{"formula": "cubic yttrium(III) oxide", "sg": "Ia-3", "case": "point defect N_O", "xc": "r2SCAN with HSE06 band edges", "remark": "such peaks were too low in GaN; this method missed its lab check on levels", "vertical emission energy for radiative electron capture by the 0 state [eV]": 2.26}
{"formula": "CH2(ads) on clean Co(0001)", "case": "coverage 1.19 per nm², intact", "xc": "vdW-DF2", "shortest C(adsorbate)-Co(surface) bond length [Å]": 2.00}
{"formula": "a-InGaZnO4 at a low density of 5.24 g/cm³", "case": "Zn atom (neighbours O at 1.87, 1.88 and 1.94 Å; nearest metal Ga at 2.68 Å; 2.35 Å from the defect) at an O vacancy (charge +1; the missing O was bonded to 1 In, 1 Ga and 1 Zn; nearest metals Ga at 1.6 Å, Zn at 2.4 Å, In at 3.3 Å, Zn at 3.3 Å and Zn at 3.4 Å)", "xc": "DFT (r2SCAN)", "remark": "a learned potential made the glass; this form is never the stable one in HSE06", "integrated s spin density within the atom's PAW sphere [electrons]": 0.001, "atomic p spin population (PAW sphere) [electrons]": 0.009, "local d spin magnetization in the PAW sphere [electrons]": 0.012}
{"formula": "isolated W adatom at the B-type step (triangular microfacet) on Pt(111)", "xc": "transition-state theory on RPBE with PBEsol's prefactor", "remark": "the same calculation in r2SCAN+rVV10 missed its lab check on barriers; the adatom is metastable, as it's lower once it enters or rearranges the surface; the program warned about an electronic state; the prefactor is assumed, and may be tenfold off", "single-path rate of adatom descent at the step via atomic exchange at 25 °C [s⁻¹]": 3.2e+08, "single-path rate of adatom descent at the step via atomic exchange at 100 °C [s⁻¹]": 2.2e+09, "single-path rate of adatom descent at the step via atomic exchange at 250 °C [s⁻¹]": 1.9e+10, "single-path rate of adatom descent at the step via atomic exchange at 400 °C [s⁻¹]": 6.3e+10}
{"formula": "Ir(CH2CHCH2)2(ads) → Ir(CH2CHCH2)(CH2CHCH)(ads) + H(ads) on the Ir(211) surface", "xc": "RPBE//rev-vdW-DF2", "remark": "this method puts whole depositions too far uphill", "reaction energy for separately adsorbed reactants and products [eV]": -0.31}
{"formula": "gas-phase dissociative electron attachment e⁻ + MoCpMe → MoMe⁻ + Cp", "xc": "r2SCAN-D4//ωB97X-D3(BJ)", "remark": "not checked against measurements", "thermochemical onset at 0 K [eV]": 2.62}
{"formula": "HfO2", "sg": "Pca21", "case": "F on O's site next to interstitial H, charge 0, at a 3-fold site of O, C1 symmetry, local vibrational mode: the 3rd highest of 3", "xc": "HSE06 at r2SCAN's lattice", "wave number within the harmonic approximation [1/cm]": 1098}
{"formula": "one platinum atom on an unsupported GaS monolayer with one sulfur vacancy on the upper side", "xc": "RPBE on r2SCAN+rVV10 geometries", "remark": "the same calculation in r2SCAN+rVV10 missed its lab check; the path crosses beside the opening", "relative energy of the permeation transition state (reference: isolated atom) [eV]": -1.89, "transition-state energy for passing through the sheet, relative to an adatom on the pristine sheet [eV]": 0.65}
{"formula": "O-vacancy defect in a-In-Ga-Zn-O of metal composition In:Ga:Zn = 2:1:3 (atomic)", "case": "mean over samples", "xc": "HSE06 (relaxed in HSE06)", "remark": "a learned potential made the glass; not checked against measurements; the RPA puts such levels lower in energy; some of its traps are shallow in r2SCAN, and may ionise in a larger cell", "energy separation EC − ET for the +2/0 transition between the lowest-energy sites of the two charge states [eV]": -0.42}
{"formula": "gas-phase reaction EtCpH → cyclo[C(CHCH3)CHCHCHCH] + H2", "case": "EtCpH: 1-ethylcyclopentadiene", "xc": "transition-state theory on r2SCAN-D4//PBE0-D3(BJ) with Lindemann falloff", "remark": "the same calculation in ωB97M-V missed its lab check on main-group rates", "log10 of the rate coefficient in s⁻¹ at 300 °C with N2 as bath gas at 100 Pa": -19.7}
{"formula": "near-interface Si dangling bond backed by three C, SiO2 on 4H-SiC(1-100)", "case": "0.4 Å into the 4H-SiC from interface 2", "xc": "hybrid DFT (HSE06)", "remark": "one site in one model", "total spin magnetization in charge state +1 [μ_B]": 0.00, "d(Si–O), shortest bond of the Si atom, q = +1 [Å]": 1.761, "q_IAO(Si), charge state +1 [e]": 1.27}
{"formula": "gas-phase ion-pair dissociation e⁻ + SOCl2 → SOCl⁺ + Cl⁻ + e⁻", "xc": "ωB97M-V//ωB97X-D3(BJ)", "remark": "not checked against measurements", "thermochemical onset at 0 K [eV]": 8.08}
{"formula": "clean Si(111)-2×2 with adatoms", "case": "reaction SiH3Cl(g) → SiH2Cl* + H* (dissociative adsorption; SiH2Cl goes to the Si rest atom and H to the Si adatom) at an adatom and the nearest rest atom (bare Si and bare Si), 1.54 nm² cell", "xc": "r2SCAN+rVV10", "remark": "so low a frequency is only rough", "lower bound on the imaginary frequency of the transition state [1/cm]": 83}
{"formula": "ZrAu4", "sg": "Pnma", "case": "r2SCAN structure, axes b < a < c", "xc": "r2SCAN + Boltzmann transport with a constant mean free path", "remark": "not checked against measurements", "transverse Lorentz-force magnetoresistance Δρ/ρ (mean over three axes, B × MFP = 100 T nm) [%]": 2.0, "transverse Lorentz-force magnetoresistance Δρ/ρ (mean over three axes, B × MFP = 1000 T nm) [%]": 49, "orbital Δρ/ρ (B ∥ I, three-axis average, Bℓ = 100 T nm) [%]": 1.1, "orbital Δρ/ρ (B ∥ I, three-axis average, Bℓ = 1000 T nm) [%]": 20}
{"formula": "cyclo[CH(SiCl2)CHCHCHCH] adsorbate on IrSi(011) with Si termination (axes b < a < c)", "xc": "rev-vdW-DF2", "remark": "this method missed its lab check", "formation energy ΔEf with respect to gaseous HCl, SiH4, CH4 and H2 [eV]": 1.27}
{"formula": "removal of one fluorine atom from an isolated CrF3 molecule to leave CrF2", "xc": "B2GP-PLYP-D3(BJ)//ωB97X-D3(BJ)", "remark": "not checked against measurements", "bond strength (BDE, 0 K) [eV]": 4.54}